Computed values

InGaZnO4 in the amorphous state, Zn atom (neighbours O at 1.91, 1.93 and 2.01 Å; nearest metal Zn at 2.90 Å; 2.15 Å from the defect) at an O vacancy with one H 3.5 Å away (charge 0; as H on metal; the missing O was bonded to 1 In, 1 Ga and 2 Zn; the metals nearest to the vacant site are Zn at 1.6 Å, Ga at 2.1 Å, Zn at 2.2 Å, Zn at 2.2 Å and Zn at 3.6 Å) by LAK on r²SCAN geometries (remark: not checked against measurements; a learned potential made the glass; the isotropic part lacks core polarization; this form is never the stable one in HSE06) => isotropic part of the ⁶⁷Zn hyperfine interaction 8.0 MHz, ⁶⁷Zn hyperfine coupling A_xx (smallest-magnitude principal value) 4.8 MHz, zinc-67 principal hyperfine parameter A of intermediate magnitude 6.1 MHz, ⁶⁷Zn hyperfine coupling A_zz (largest-magnitude principal value) 13.3 MHz
in-plane migration of the substitutional Si plus Rh-site vacancy pair along the Σ3 (111)[1-10] symmetric tilt boundary of RhAl with the CsCl structure by DFT (PBEsol) (remark: not checked against measurements; a path might leave an antisite behind) => diffusion barrier along [1-10] 1.89 eV, diffusion barrier along [11-2] 1.89 eV, minimum migration barrier over directions, relative to the bulk value -1.56 eV, migration barrier in the easiest direction minus the bulk's, plus the segregation energy -4.39 eV
Ta4N3 (space group I4/mmm), interstitial C, most stable site, C next to 6 Ta by DFT (r2SCAN) => d_min(C-Ta) 2.10 angstrom, separation of the carbon atom from the closest ideal C-neighboring tantalum lattice site 1.98 angstrom
AlN(10-10) with adsorbed NH2 (one per top Al) and H (one per top N), reaction N-H* + SiCl4 → N-SiCl3* + HCl (first ligand exchange), surface cell area 0.93 nm² by r²SCAN+rVV10 (remark: this method missed its lab check on barriers; the saddle may be that of another motion) => activation energy from the adsorbed state 0.55 eV, E_TS relative to separated reactants -0.47 eV, reverse activation barrier with an intermediate as starting state 0.52 eV, effective energy barrier including the desorption step (largest climb from any state to any later state) 0.84 eV
gaseous ClO3F, name: fluorotrioxochlorine by G0W0@ωB97X-D3(BJ)//ωB97X-D3(BJ) => binding energy of the occupied level numbered 1 from the HOMO, degenerate sets counted once 13.3 eV, binding energy of the occupied level numbered 2 from the HOMO, degenerate sets counted once 14.3 eV, binding energy of the occupied level numbered 3 from the HOMO, degenerate sets counted once 16.1 eV, binding energy of the occupied level numbered 4 from the HOMO, degenerate sets counted once 16.1 eV, binding energy of the occupied level numbered 5 from the HOMO, degenerate sets counted once 17.7 eV
wurtzite GaN (space group P63mc), S-for-N substitution paired with a F-for-N substitution, overall spin moment 1 μB when the defect charge is +2, 0 μB when it is +1 by DFT (r2SCAN) (remark: one charge is never the lowest (negative U); the pair isn't bound at some charges; such energies were too low in their lab check) => vertical photoluminescence energy for electron capture at charge +2 0.34 eV, vertical photoionisation energy for electron release from charge state +1 2.27 eV, E_em for hole capture at q = +1 (vertical, if radiative) 0.09 eV, vertical photoionization energy for hole emission from charge state +2 2.03 eV
ferroelectric orthorhombic HfO2, O vacancy defect paired with an Al-for-Hf substitution, charge +2, spin 1/2, on the O site with 4 Hf at a mean 2.18 Å, about C1 symmetry, nucleus: Al with 6 O at 1.92 to 1.96 Å, part of the defect, 1.93 Å from the atom with the most spin by DD-PBE0 on HSE06 geometries (remark: the electron may be partly the host's own) => aluminum-27 nuclear quadrupole coupling eQV_zz/h 2.88 MHz, net unpaired spin inside the atomic Voronoi polyhedron -0.009 electrons
amorphous SiO2 with 4.1 OH per nm², band of the antisymmetric C-H stretch of CH3 bonded to O (6 modes per cell) at the reacting site after the step O-H* + Si(nPr)(OMe)3 → O-Si(OMe)3* + C3H8, 1.5 nm² cell by r²SCAN+rVV10 (remark: such values missed their lab check in r2SCAN+rVV10; one small patch, and a learned potential made the glass; the product may have lower forms) => ν̃_harm of the band's lowest-wavenumber component 3076 1/cm, harmonic frequency ω of the band's highest-frequency mode 3132 1/cm, ν̃_harm (E ⊥ surface) 3111 1/cm, ω_harm (E ∥ surface) 3091 1/cm
4H-SiC(1-100)/SiO2 interface structure, Si atom (bonded to 3 C at 1.99 to 2.00 Å; 0.0 Å from the defect's centre; at the interface) at a Si dangling bond (backed by three C) (charge -1; at the interface) in a stack by HSE06 ΔSCF (remark: atoms' shifts narrowly missed their lab check; one small model of the interface; the frozen core made Si's shifts 12% too large in test molecules) => shift in the silicon 2p core-electron binding energy from its mean inside the pristine 4H-SiC -2.20 eV
the transition state of the gas-phase ligand exchange ReF6 + TiCl4 → ReClF5 + TiCl3F, doublet path, step 2 of 2 by ωB97X-D3(BJ) => Ti-F bond distance (bond that forms during the reaction) 1.91 angstrom, Ti-F MBO (bond formed on reaction) 0.49
interstitial Zn near the interface of amorphous SiO2 on amorphous InGaZnO4 (model 2), 0.7 Å into the amorphous SiO2 from interface 1, bonded to 4 O at charge +2, bonded to 4 O at charge 0 by hybrid DFT (HSE06) (remark: one site in one model; a metastable level; includes a wider rearrangement of the stack; this method missed its lab check) => (+1/0) charge transition level above the a-InGaZnO4 VBM 2.03 eV, energy from the +1/0 transition level up to the amorphous InGaZnO4 CBM 0.60 eV, (+1/0) charge transition level above the a-SiO2 VBM 3.46 eV, energy from the +1/0 transition level up to the amorphous SiO2 CBM 4.01 eV
β-Si3N4(0001) surface terminated with 6.0 NH2 and 6.0 NH per nm², band of the C-C stretch of CH2 bonded to C and Si (mixed with the rock of CH3 bonded to C; the higher in wavenumber of 2 such; one mode per cell) at the reacting site after the step N-H* + Si(nPr)(OMe)3 → N-Si(nPr)(OMe)2* + MeOH, 1.5 nm² supercell by r²SCAN+rVV10 (remark: such values missed their lab check in r2SCAN+rVV10; the product may have lower forms) => harmonic frequency 1080 1/cm
Ge segregant at the N-terminated Rh(111)/TiN(111) coincidence interface, area per solute 1.00 nm², supercell with 16:13 surface cells, rotation angle 13.9°, in-plane strains in TiN of -0.4% and -0.4% by RPBE (remark: not checked against measurements; an idealized interface, with no sites tried inside the TiN) => solute segregation energy to the lowest-energy site from a substitutional site in bulk Rh (negative if bound) -0.19 eV
gas-phase dissociation MgCl(NEtMe) → Mg(NEtMe) + Cl by r²SCAN-D4//ωB97X-D3(BJ) (remark: not checked against measurements) => 0 K bond dissociation energy 4.82 eV
amorphous phase of In-Ga-Zn-O with 2:3:1 cation stoichiometry, O atom (neighbours Ga at 1.94 Å (which has 4 O), Ga at 2.00 Å (4 O), In at 2.16 Å (6 O), In at 2.52 Å (6 O); 1.98 Å from the defect) at an O vacancy (charge 0; the missing O was bonded to 1 In and 2 Ga; nearest metals In at 1.6 Å, Ga at 1.8 Å, Ga at 2.1 Å, In at 2.9 Å and In at 3.6 Å), 1 eV broadening, energies calibrated against the measured ZnO peak by r²SCAN with a full core hole (remark: such values missed their lab check; a learned potential made the glass) => photon energy at which the O K-edge absorption cross section first reaches 0.25 Mb 531.92 eV, intensity-weighted mean energy of the O K-edge absorption (528–548 eV) 538.48 eV, energy of the 1st of 4 peaks in the oxygen K-edge X-ray absorption spectrum 533.6 eV, O K-edge NEXAFS peak energy (2nd peak out of 4) 537.1 eV, oxygen K-edge NEXAFS peak position (3rd peak out of 4) 543.2 eV, O K-edge XAS peak position (4th of 4 peaks) 546.9 eV
Si–Si bond cleavage in the silicon cluster model Si(SiH3)(OH)2-SiH3 by HF and H3O⁺ in aqueous solution, associative mechanism, 3 additional explicit waters, preformed etchant complex at 1 mol/L by PBE0-D3(BJ)/SMD//B3LYP-D4 (remark: this method missed its lab check) => ΔG_RC relative to isolated reactants (T = 25 °C) 16.1 kJ/mol